DFT results

Calculations on a neutral N vacancy in Lu3InN2 (P63/mmc) with r²SCAN yield a total magnetic moment change ΔM upon vacancy formation of 0.00 μ_B.
Calculations on scheelite-type HfSiO₄ with r²SCAN+rVV10 yield an area-averaged γ of the equilibrium crystal shape (ECS) of 1.81 J/m², a surface area fraction of the dominant form on the equilibrium crystal shape of 20 %, an ECS flatness of 1.28, an elongation ratio of the Wulff shape of 1, an equilibrium crystal shape (ECS) sphericity Ψ of 0.952 and a 5 nm particle formation energy of -3.317 eV/atom.
Calculations on the (101̄2) Zn₂Rh₃Ti surface (P3̄m1, #164) with r²SCAN+rVV10 yield a work function Φ of 4.71 eV.
Calculations on VY₂O₅ (Pnma, #62) with HSE06 yield a heat of formation of -3.39 eV/atom.
With r²SCAN+rVV10, we obtain for Au₃K₃Sb₂ (R3̄m, #166) a mass density of 6.70 g cm⁻³, a decomposition energy (negative if stable) of -31 meV atom⁻¹ and a cohesive energy per atom of 2.96 eV/atom.
With r²SCAN, we obtain for Coᵢ in delafossite CuYO₂ (R3̄m, #166) (remark: with one Cu atom pushed out of its site) a lattice volume expansion due to a single cobalt interstitial of 1.0 Å3.
Experimentally, ZrPbO3 (Pbam) has a bulk modulus of 102 GPa. With r²SCAN, we obtain for cubic ZrPbO₃ (Pm3̄m, #221) a bulk modulus of 171 GPa.
With r²SCAN+rVV10, we obtain for Li3SmCl6 (R3) a mass density of 2.95 g cm⁻³ and a decomposition energy (negative if stable) of 48 meV atom⁻¹.
With r²SCAN, we obtain for Co₃Zr₂Si₅ (Ibam, #72) a shear modulus of 97 GPa and a tensile modulus of 248 GPa.
With r²SCAN, we obtain for Mo₂InRbO₈ (P3̄m1, #164) a heat of formation of -2.14 eV/atom.
Calculations on CdInPSe (R3m) with r²SCAN yield a heat of formation of -0.55 eV/atom.
Calculations on the (130) V₂TiO₄ surface (Fd3̄m, #227) (on: cation) with r²SCAN+U yield an adsorption energy E_ads of NH₃ on a surface metal or metalloid cation of -1.44 eV.
With HSE06, we obtain for spinel MgLu₂Se₄ a calculated energy gap of 2.29 eV.
With r²SCAN+rVV10, we obtain for the (210) surface of Cd4BeTe5 (I-4) a surface energy of 0.40 J/m².
With r²SCANh, we obtain for PbTl₆I₈ (Fm3̄m, #225) a heat of formation of -0.78 eV/atom.
Calculations on neutral Vac_Zr in Ti₂ZrN₄ (Cmcm, #63) with r²SCAN yield a total magnetic moment change ΔM upon vacancy formation of 0.00 μ_B.
With r²SCAN, we obtain for MoRu₃Ba₁₂O₂₈ (P1, #1) a mass density of 5.77 g cm⁻³, a decomposition energy (negative if stable) of 139 meV atom⁻¹ and a cohesive energy per atom of 5.05 eV/atom.
With r²SCAN+rVV10, we obtain for NbF₄ (I4/mmm, #139) a largest atomic magnetic moment of 0.41 μ_B, a magnetization of 0.00 T and a lowest energy among non-FM spin configurations, referenced to FM of -95 meV per magnetic atom.
Calculations on the (010) In₂ZnGeN₄ surface (Pc, #7) with r²SCAN yield an IP of 5.26 eV.
With learned potential, on a structure that it relaxed and DFT didn't, we obtain for the (001) CrAlSr₂AsO₃ surface (P4/nmm, #129) a ML-potential ΔE_ads(CO) on the ML-relaxed, not DFT-relaxed, structure of -0.38 eV.
Calculations on the (1-10) surface of Ba13Nb14O42 (P-1) with r²SCAN yield a surface energy of 1.27 J/m².
Calculations on the (110) Heusler SnZrCo₂ surface (Fm3̄m, #225) with r²SCAN yield a r²SCAN adsorption energy of H of -1.02 eV, a r²SCAN adsorption energy of S of -3.536 eV and a r²SCAN adsorption energy difference ΔE_H* − ΔE_S* of 2.52 eV.
Calculations on Nᵢ in rankinite (Ca₃Si₂O₇) with the study of a defect (r²SCAN, against HSE06's band edges) yield an E_f(defect) at E_F = (E_V + E_C)/2 for the most favorable chemical potentials of 4.52 eV and a formation energy of the interstitial with the Fermi level at midgap, referenced to the pure element of 3.49 eV.
With r²SCAN, we obtain for the (123) surface of Sc5Ni4Si6 (Immm) (no spin) a surface energy of 1.73 J/m².